First-principles data

Ga2InNi3 (space group P-6m2, hexagonal) / DFT-r2SCAN / net magnetic moment μ 0.00 μB per atom